First-principles data

Task: estimate the rVV10 result for a sheet of ZrSeTe in Cm (2 layers).
Answer: cleavage energy 0.41 J/m2

Q: What does HSE06+D3 give for a two-dimensional crystal of HfSe4Te in C2/m (3 ML)?
A: The cleavage energy is 0.24 J/m2.

Q: What does r²SCAN+D3(BJ) give for a two-dimensional crystal of FeRhSe2 in P-4m2 (1L)?
A: The cleavage energy is 0.48 J/m2.

Q: What does SevenNet-l3i5+D3(BJ) (machine-learned potential) give for a two-dimensional crystal of FIrS in P3m1 (4 ML)?
A: The cleavage energy is 0.53 J/m2.